Formula & Symmetry & System & Method & Remark & Result \\
\hline
Bi3InS6 & R3m & - & HSE06+D3 & - & HSE06 maximum zone-center phonon frequency without the non-analytical term correction 291 1/cm; HSE06 IR intensity ratio I_max/ΣI 47 %; HSE06 integrated intensity of the strongest infrared band 3563 km/mol per formula unit; ΣI_IR/V (all modes, HSE06) 31.86 km/mol per Å³; frequency ω of the mode with the highest IR intensity at the HSE06 level 110 1/cm \\
B2 GdZn & - & - & GGA-PBEsol & - & average current spin polarisation with electron–phonon scattering alone -44 %; phonon-limited current spin polarization P, maximized over direction 44 %; magnitude of the average transport spin polarization (electron–phonon scattering only) 44 %; electron-phonon resistivity at 300 K along the direction of highest conductivity 31.01 μΩ-cm \\
CuGeAsS & R3m & - & Boltzmann equation in r2SCAN & without scattering by electrons & κph anisotropy ratio (max/min, 300 K, r2SCAN-BTE) 1.19; worst-direction phonon thermal conductivity kph at 300 K (Boltzmann transport, r2SCAN) 12.97 W/(m·K); mean phonon thermal conductivity at 300 K calculated with the r2SCAN functional 14.62 W/(m·K) \\
Ti5CuSb3 & P63/mcm & double counting: fixed, kelvin: 600, wavelength: 633 & r2SCAN+DMFT at 600 K with no U on the anions and a fixed double counting & - & calculated paramagnetic-state gap in the dynamical mean-field theory calculation of optical properties 0.0 eV; reflectance at a wavelength of 633 nm from dynamical mean-field theory 49 %; optical absorption coefficient α at λ = 633 nm (DMFT) 54.6 per μm; optical spectral weight ratio SW_DMFT/SW_band (0.5 eV cutoff) 97 %; DMFT-calculated solar-weighted absorptance of the optically smooth metal 48 %; visible light transmittance of a 10 nm metal film (DMFT) 32 % \\
Hf5N2 & C2/c & - & r²SCAN & - & ρ 13.29 g cm⁻³; E_compound − E_competing phases 23 meV per atom; cohesive energy (E_coh) 7.14 eV per atom; DOS at the Fermi level 0.55 per eV per atom \\
CeRh4Zn3 & R-3m & - & r²SCAN & - & E_form -0.6 eV per atom \\
Ag3Al4 & R-3m & - & r²SCAN & - & compression modulus 100 GPa \\
(211) CsCl-type FeSi surface & - & no spin & r²SCAN & - & electron work function 4.8 eV \\